DFT results

We ran HSE06 hybrid DFT on Mg2GeI6 in P-31m and found that its calculated VBM–CBM gap is 3.4 eV.